Compound	Space group	Case	Method	Result	expt.
CdAu4Ge2S7	Cc	-	r2SCAN	mean atomic volume 23.1 A^3/atom	-
NdMnO4	P21/c	-	r2SCAN	E_f -2.59 eV/atom	-
Sc3SiS2	Immm	-	r2SCAN	G 66 GPa; modulus of elasticity in tension 160 GPa	-
GaTi8N4	I4/m	(100) slab	r2SCAN	workfunction 3.73 eV	-
Tl2MoF5	C2/c	-	r²SCAN+U	mean atomic volume 18.1 A^3/atom	-
Ti6O	P-31m	-	r2SCAN	density 4.72 g/cc; energy relative to competing phases 12 meV per atom; cohesive energy Ec 5.28 eV/atom; DOS at the Fermi level 0.62 per eV per atom	-
Ti7Rh	Im-3m	-	r2SCAN	E_f -0.18 eV/atom	-
RbPdCd3	Imma	-	r²SCAN+rVV10, harmonic	lowest zone-center optical phonon frequency from r2SCAN (imaginary modes shown as negative) -13 cm⁻¹; highest Γ-point phonon frequency without LO-TO splitting (r2SCAN) 221 cm⁻¹; softest cell-doubling zone-boundary phonon in r2SCAN (imaginary frequencies given as negative) 11 cm⁻¹; frequency of the most unstable phonon mode from r2SCAN (negative, or 0 if all modes are stable) -13 cm⁻¹; maximum phonon energy ħω_max (r²SCAN) 233 cm⁻¹	-
Cu2ZnIn2S5	Cm	-	r²SCAN+rVV10	net spin moment 0.00 Bohr magnetons per atom	-
rhombohedral BaTiO3	-	-	r²SCAN+rVV10	net spin moment 0.00 Bohr magnetons per atom	-
epsilon-Bi2O3	-	-	r2SCAN	E_f -1.28 eV/atom	Bi2O3 (P21/c): formation enthalpy -573.9 kJ/mol
CaScBi	I4/mmm	-	r2SCAN	mean atomic volume 29.0 A^3/atom	-
NiPdTe	Pnma	temperature: 800	PET-MAD	max(αa, αb, αc) − min(αa, αb, αc) for 300–800 K (MD, universal ML potential) 17.7 10⁻⁶/K	-
TlDyTe4	P4/nbm	-	the study of doping limits (r²SCAN, against HSE06's band edges)	n-type doping limit (E_CBM − EF) 0.44 eV	-
SrS3	Pc	-	HSE06	theoretical bandgap energy 2.28 eV	-
Ca3Ni4Ge4	Immm	-	r2SCAN	G 39 GPa; modulus of elasticity in tension 103 GPa	-